Calculated properties

Crystal  Case  Method  Remark  Result
amorphous In-Ga-Zn oxide (In:Ga:Zn = 1:3:6)  O atom (bonded to 1 In, 1 Ga and 2 Zn; 3.76 Å from the defect) at interstitial H (charge -1; as a hydroxyl; nearest metals Ga at 2.3 Å, Zn at 2.4 Å, Zn at 2.7 Å, Zn at 2.8 Å and In at 3.0 Å)  r2SCAN meta-GGA  not checked against measurements; a learned potential made the glass; metals trap two of the electrons, and in HSE06 such forms are almost never as stable as charge +1; without the cell's charged background, about 0.2 eV higher per unit of positive charge; with the core hole its sign may differ  O 1s binding energy shift in the initial-state approximation, relative to the O mean in the pristine film 0.43 eV; initial-state ΔBE(O 1s) vs. the same atom without the defect 0.11 eV
bare Cu(111) surface  C atom (in C6H6N; bonded to N and 2 C) of the adsorbed product of the step aniline → NHPh* + H* (aniline dissociates at a bond to H), coverage 1.14 per nm²  r2SCAN on r2SCAN+rVV10 geometries  the product may have lower forms  ground-state partial charge on C from Bader analysis 0.34 e; q$_{Bader}$(C) with the core hole (hole charge included) -0.86 e; change in adsorbate Bader electron population from the ground state to the core-hole state (overestimates electron transfer) 0.67
gas-phase reaction MoOCl4 + B(OH)(OSiH3)2 → Mo(OB(OSiH3)2)(OH)Cl4  second reactant: a molecular model of boron's hydroxyl; surface modeled: silica  ωB97X-D3(BJ)  -  H···O separation in the product after cleavage of this bond 3.34 Å; MBO(H···O) for the cleaved bond in the product 0.00; newly formed Mo–O bond distance in the product 1.81 Å; product Mayer bond order for the newly created Mo–O bond 1.10; newly formed H–O bond distance in the product 0.97 Å; product Mayer bond order for the newly created H–O bond 0.91
reaction of [Al(H$_2$O)$_6$]³⁺ with CHO$_2$⁻ in water to give [Al(CHO$_2$)(H$_2$O)$_5$]²⁺ and H$_2$O  ligand, in any protonation state: formate  LC-ωPBE-D3(BJ)/SMD//B3LYP-D4 with no outer waters  the same calculation in ωB97M-V/SMD missed its lab check; the method's mean absolute error on like measurements is 8.8 log units  log stability constant (log₁₀ K) at 25 °C 11.3
non-crystalline In-Zn oxide of metal composition In:Zn = 1:2  Zn atom (bonded to 4 O at 1.91 to 1.98 Å), defect-free, quenched sample 1  LAK on r2SCAN geometries  such values missed their lab check; a learned potential made the glass  electric quadrupole interaction constant C_Q(⁶⁷Zn) 13.7 MHz
an adlayer of C2H4 on Rh(111)  1.01 nm² cell  RPBE//rev-vdW-DF2  -  average adsorption energy per adsorbate at a coverage of 1.0 nm⁻² (negative if bound) -0.52 eV; average adsorption energy per adsorbate at a coverage of 2.0 nm⁻² (negative if bound) -0.48 eV; average adsorption energy per adsorbate at a coverage of 3.0 nm⁻² (negative if bound) -0.44 eV; average adsorption energy per adsorbate at a coverage of 4.0 nm⁻² (negative if bound) -0.40 eV; average adsorption energy per adsorbate at a coverage of 5.0 nm⁻² (negative if bound) -0.25 eV; average adsorption energy per adsorbate at a coverage of 6.0 nm⁻² (negative if bound) -0.01 eV
hydroxylated α-cristobalite SiO$_2$(101) (single silanols, 4.9 OH/nm²)  C atom (in a molecule with no bond to the surface; bonded to H, C and N; one of 2 alike) of intact adsorbed imidazole, coverage 0.61 per nm²  HSE06 ΔSCF on r2SCAN+rVV10 geometries  its lab check passed, but had no case like this  C 1s binding energy (referenced to the vacuum level of the adsorbate-free surface, calibrated to one measured line) 290.83 eV
gas-phase reaction Al(C2H5)Cl2 → AlCl2 + C2H5  -  CCSD(T)//PBE0-D3(BJ)  not checked against measurements  molar reaction enthalpy at 298 K 327.1 kJ/mol
non-crystalline Ga-Zn oxide of metal composition Ga:Zn = 1:1  O atom (neighbours Ga at 1.84 Å (which has 3 O), Ga at 1.87 Å (4 O), Zn at 2.09 Å (5 O); 2.57 Å from the defect) at an O vacancy (charge +1; the missing O was bonded to 2 Ga and 2 Zn; nearest metals Zn at 1.9 Å, Ga at 2.0 Å, Ga at 2.5 Å, Zn at 2.6 Å and Zn at 3.1 Å)  LAK on r2SCAN geometries  not checked against measurements; a learned potential made the glass; this form is never the stable one in HSE06  ¹⁷O isotropic hfcc -58.4 MHz; ¹⁷O HFC tensor principal value of least magnitude -50.2 MHz; ¹⁷O hyperfine coupling A$_{yy}$ (intermediate-magnitude principal value) -50.6 MHz; largest-magnitude principal component of the oxygen-17 hyperfine interaction -74.3 MHz
O-precovered Ru(0001) (0.25 ML, hcp sites, 2×2)  N atom (bonded to 2 H, and to 2 Ru of the surface) of intact adsorbed NH2, coverage 0.99 per nm²  r2SCAN+rVV10  -  nitrogen–hydrogen bond length 1.02 Å; min. N-Ru bond length (to surface) 2.07 Å; d$_{max}$(N–Ru_surf) 2.14 Å; height relative to the topmost heavy atom of the surface before adsorption 0.5 Å
F-bearing a-HfO$_2$ + 6.7 HF(ads)/nm² in a rearranged geometry  1.20 nm² cell  r2SCAN+rVV10  a rebuilt layer, which a real surface needn't reach; from a provisional projection; one patch of a glass that a learned potential made  mean O–Hf back-bond ICOHP on the unmodified surface (bonds that stay intact, surface O later lifted and bonded to 2 added H) -3.97 eV; mean ICOHP per surviving O–Hf back bond on the modified surface (lifted surface O bonded to 2 of the added H atoms) -3.26 eV
gas-phase dissociative electron attachment e⁻ + BH(OiPr) → BH⁻ + OiPr  -  CCSD(T)//ωB97X-D3(BJ)  not checked against measurements  thermochemical threshold E$_{th}$(0 K) 4.98 eV
gas-phase ion-pair formation e⁻ + InMe(NH3) → InMe⁻ + NH3⁺ + e⁻  -  B2GP-PLYP-D3(BJ)//ωB97X-D3(BJ)  not checked against measurements  thermochemical threshold E$_{th}$(0 K) 10.27 eV
dissociative electron capture by gaseous (CH$_2$SiH$_3$)$_2$ to give CH$_2$SiH$_3$⁻ and CH$_2$SiH$_3$  parent molecule: 1,4-disilabutane  B2GP-PLYP-D3(BJ)//ωB97X-D3(BJ)  not checked against measurements  thermochemical threshold E$_{th}$(0 K) 2.54 eV
a-InGaZnO$_4$  O atom (bonded to 2 In and 1 Zn; 3.11 Å from the defect) at interstitial H (charge +1; as a hydroxyl; nearest metals Zn at 2.4 Å, Zn at 2.5 Å, Zn at 2.5 Å, In at 2.7 Å and Ga at 2.9 Å)  r2SCAN meta-GGA  not checked against measurements; a learned potential made the glass; without the cell's charged background, about 0.2 eV higher per unit of positive charge; with the core hole its sign may differ  O 1s binding energy shift in the initial-state approximation, relative to the O mean in the pristine film -0.49 eV; initial-state ΔBE(O 1s) vs. the same atom without the defect 0.13 eV
F-covered monoclinic ZrO$_2$(-111), 18.0 F atoms/nm²  ligand transfer F* + SiCl4 → Cl* + SiFCl3, which hands Cl to a top Zr atom (originally bonded to 5 F and 3 O), 1.33 nm² cell  HSE06-D3(BJ)//r2SCAN+rVV10  r2SCAN+rVV10 missed its lab check on barriers; a higher saddle may lie on the way; the starting site has a lower form; the surface is metastable, as it has a lower form  activation energy E$_a$, referenced to the adsorbed state 0.98 eV; transition-state energy relative to the separated reactants 0.39 eV; reverse activation energy from the adsorbed products 0.57 eV
Si  Sn on a lattice site complexed with a monovacancy, charge 0, spin 1, about D3d symmetry, nucleus: Si with 3 Si at 2.35 to 2.40 Å and 1 Sn at 2.86 Å, with the most spin, mean of 6 alike  HSE06 hybrid DFT  the ground state is unsure  atomic spin population (Voronoi partitioning) 0.195 electrons; spin-up minus spin-down s occupation in the atom's PAW sphere 0.017 electrons; spin-up minus spin-down p occupation in the atom's PAW sphere 0.072 electrons
fluorite CaF$_2$  interstitial C atom  DD-RSH-CAM  -  r$_{min}$(C–Ca), charge state q = -4 2.21 Å
gas-phase reaction ZnMe2(PMe3) → ZnMe2 + PMe3  -  PBE0-D3(BJ)  -  r(Zn-P), leaving ligand, reactant geometry 2.676 Å; Wiberg-Mayer bond order to the leaving group (total) 0.12; relaxed force constant of the breaking bond 18 N/m; q$_{Bader}$(leaving ligand) in the reactant 0.12 e; electronic dissociation energy to unrelaxed fragments 53 kJ/mol
wurtzite GaN with B on 16.7% of the cation sites  (0001) film at -2% biaxial strain, one quasi-random Ga40B8N48 cell, single domain  r2SCAN+rVV10  -  clamped-ion piezoelectric constant e33 -0.97 C m⁻²; internal-strain contribution to the piezoelectric constant e33 0.84 C m⁻²; unrelaxed-ion elastic constant C33 536 GPa
gas-phase reaction SnCl3(OEt) → SnCl3(OH) + C2H4  -  transition-state theory on PBE0-D3(BJ)  not checked against measurements  log10 of the first-order rate coefficient at the high-pressure limit, in s⁻¹, at 200 °C -12.2; log10 of the first-order rate coefficient at the high-pressure limit, in s⁻¹, at 300 °C -7.5; log10 of the first-order rate coefficient at the high-pressure limit, in s⁻¹, at 400 °C -4.2
amorphous In-Ga-Zn-O (In:Ga:Zn = 4:2:3)  O atom (of a hydroxyl; neighbours Zn at 2.02 Å (which has 4 O), In at 2.29 Å (6 O), Zn at 2.32 Å (5 O); H at 0.970 Å; 0.97 Å from the defect) at interstitial H (charge +1; as a hydroxyl; nearest metals Zn at 2.3 Å, Zn at 2.6 Å, Zn at 2.7 Å, In at 2.8 Å and In at 2.8 Å)  r2SCAN with a full core hole  such values missed their lab check; a learned potential made the glass  O K-edge NEXAFS onset shift referenced to the same atom without the defect 1.85 eV; O K-edge XAS centroid shift vs. the same atom in the defect-free structure 0.68 eV
the aqueous cleavage of the Si-N bond of SiF3-NHSiH3 (a cluster model of silicon nitride) by water (helped by F⁻)  3 further explicit waters, etchant at 1 mol/L, associative path  PBE0-D3(BJ)/SMD//B3LYP-D4  this method missed its lab check  Gibbs free energy of the product complex relative to the separated reactants at 25 °C -34.7 kJ/mol
gas-phase dissociative ionization e⁻ + HfEt(NMe2) → HfEt + NMe2⁺ + 2 e⁻  -  B2GP-PLYP-D3(BJ)//ωB97X-D3(BJ)  not checked against measurements; the spin-orbit correction may lower a closed shell slightly too much; a ground state's spin is unsure; the ion is taken intact, though it has a lower isomer  thermochemical threshold E$_{th}$(0 K) 12.93 eV